DFT results

1. Cd5Zn5S8Se2 in Cm, monoclinic, bismuth substituting for selenium (site 2 of 2), substitution level 1/4: hybrid DFT (HSE06) calculated widest gap near the Fermi level 0.558 eV, calculated gap between filled and empty levels 0.000 eV